Computed values

With revPBE, we obtain for Mg3Zn3Te5Se [P31m] (remark: doubtful: it includes the strain energy of another functional's geometry) an alloy formation enthalpy from the P3m1 parent compounds MgZnTe2 and MgZnSe2 of 22.94 meV/atom.